First-principles data

DFT (r2SCAN) predicts that an O atom (bonded to 1 In, 1 Ga and 1 Zn; 3.72 Å from the defect) at an O vacancy holding one H (charge +1; as H on metal; the missing O was bonded to 2 In and 1 Zn; nearest metals In at 1.9 Å, In at 2.0 Å, In at 3.2 Å, Zn at 3.4 Å and In at 3.4 Å) in amorphous InGaZnO4 of low density (5.53 g/cm³) (remark: not checked against measurements; a learned potential made the glass; includes a lasting rearrangement of the glass; without the cell's charged background, about 0.2 eV higher per unit of positive charge; with the core hole its sign may differ) has an initial-state contribution to the O 1s binding energy shift from the average over O atoms in the defect-free film of -0.24 eV and an initial-state O 1s core-level binding energy shift relative to the same atom in the defect-free structure of -0.06 eV.
DFT (r2SCAN) gives an O atom (bonded to 3 In; 3.22 Å from the defect) at an O vacancy holding one H (charge -1; as H on metal; the missing O was bonded to 2 In and 1 Ga; nearest metals Ga at 2.0 Å, In at 2.7 Å, In at 3.0 Å, In at 3.1 Å and In at 3.4 Å) in a-In–Ga–Zn–O with cation ratio In:Ga:Zn = 10:1:1 (remark: not checked against measurements; a learned potential made the glass; it may ionize in a larger cell; metals trap two of the electrons, and in HSE06 such forms are almost never as stable as charge +1; includes a lasting rearrangement of the glass; without the cell's charged background, about 0.2 eV higher per unit of positive charge; with the core hole its sign may differ) an initial-state contribution to the O 1s binding energy shift from the average over O atoms in the defect-free film of -0.13 eV and an initial-state O 1s core-level binding energy shift relative to the same atom in the defect-free structure of 0.09 eV.
DFT (r2SCAN) gives an O atom (neighbours Ga at 1.85 Å (which has 4 O), Zn at 1.91 Å (4 O), Zn at 2.05 Å (5 O), Zn at 2.08 Å (5 O)) in a-In–Ga–Zn–O with cation ratio In:Ga:Zn = 2:1:2 (defect-free, melt-quenched sample 3) (remark: not checked against measurements; a learned potential made the glass) an initial-state contribution to the O 1s binding energy shift from the average over O atoms in the defect-free film of 0.17 eV.
DFT (r2SCAN) gives an O atom (of a hydroxyl; neighbours Ga at 1.89 Å (which has 4 O), Zn at 2.00 Å (4 O); H at 0.969 Å; 0.97 Å from the defect) at interstitial H (charge +1; as a hydroxyl; nearest metals Ga at 2.4 Å, Zn at 2.4 Å, Ga at 2.6 Å, In at 2.9 Å and Ga at 3.1 Å) in a-In–Ga–Zn–O with cation ratio In:Ga:Zn = 1:3:6 (remark: not checked against measurements; a learned potential made the glass; without the cell's charged background, about 0.2 eV higher per unit of positive charge; with the core hole its sign may differ) an initial-state contribution to the O 1s binding energy shift from the average over O atoms in the defect-free film of 0.85 eV and an initial-state O 1s core-level binding energy shift relative to the same atom in the defect-free structure of 1.72 eV.
DFT (r2SCAN) gives an O atom (neighbours Zn at 1.93 Å (which has 4 O), Zn at 1.95 Å (4 O), Zn at 2.00 Å (4 O), Zn at 2.13 Å (4 O)) in amorphous Ga-Zn oxide (Ga:Zn = 1:2) (defect-free, quenched sample 1) (remark: not checked against measurements; a learned potential made the glass) an initial-state contribution to the O 1s binding energy shift from the average over O atoms in the defect-free film of 0.11 eV.
DFT (r2SCAN) gives an O atom (bonded to 3 Ga; 3.60 Å from the defect) at interstitial H (charge +1; as a hydroxyl; nearest metals Ga at 2.5 Å, Ga at 2.6 Å, Ga at 2.9 Å, Ga at 3.0 Å and Ga at 3.3 Å) in amorphous Ga2O3 (remark: not checked against measurements; a learned potential made the glass; without the cell's charged background, about 0.2 eV higher per unit of positive charge; with the core hole its sign may differ) an initial-state contribution to the O 1s binding energy shift from the average over O atoms in the defect-free film of -0.11 eV and an initial-state O 1s core-level binding energy shift relative to the same atom in the defect-free structure of 0.53 eV.
DFT (r2SCAN) predicts that an O atom (bonded to 2 In and 1 Ga; 2.58 Å from the defect) at an O vacancy (charge +2; the missing O was bonded to 4 In and 1 Ga; nearest metals Ga at 2.2 Å, In at 2.2 Å, In at 2.4 Å, In at 2.5 Å and In at 2.6 Å) in a-In-Ga-O (cation ratio In:Ga = 3:1) (remark: not checked against measurements; a learned potential made the glass; includes a lasting rearrangement of the glass; without the cell's charged background, about 0.2 eV higher per unit of positive charge; with the core hole its sign may differ) has an initial-state contribution to the O 1s binding energy shift from the average over O atoms in the defect-free film of 0.45 eV and an initial-state O 1s core-level binding energy shift relative to the same atom in the defect-free structure of 0.49 eV.
DFT (r2SCAN) predicts that an O atom (bonded to 2 Ga and 1 Zn; 3.94 Å from the defect) at interstitial H (charge -1; as a hydroxyl; nearest metals Zn at 2.6 Å, Zn at 2.6 Å, Ga at 2.6 Å, Ga at 2.6 Å and In at 2.9 Å) in a-In–Ga–Zn–O with cation ratio In:Ga:Zn = 1:1:2 (remark: not checked against measurements; a learned potential made the glass; metals trap two of the electrons, and in HSE06 such forms are almost never as stable as charge +1; includes a lasting rearrangement of the glass; without the cell's charged background, about 0.2 eV higher per unit of positive charge; with the core hole its sign may differ) has an initial-state contribution to the O 1s binding energy shift from the average over O atoms in the defect-free film of 0.26 eV and an initial-state O 1s core-level binding energy shift relative to the same atom in the defect-free structure of 0.01 eV.
DFT (r2SCAN) predicts that an O atom (bonded to 2 In and 1 Ga; to 1 In, 1 Ga and 1 Zn without the defect; 3.71 Å from the defect) at interstitial H (charge +1; as a hydroxyl; nearest metals Zn at 2.4 Å, In at 2.5 Å, Ga at 2.6 Å, Ga at 2.9 Å and In at 2.9 Å) in a-In–Ga–Zn–O with cation ratio In:Ga:Zn = 3:1:2 (remark: not checked against measurements; a learned potential made the glass; includes a lasting rearrangement of the glass; without the cell's charged background, about 0.2 eV higher per unit of positive charge; with the core hole its sign may differ) has an initial-state contribution to the O 1s binding energy shift from the average over O atoms in the defect-free film of -0.19 eV and an initial-state O 1s core-level binding energy shift relative to the same atom in the defect-free structure of 0.10 eV.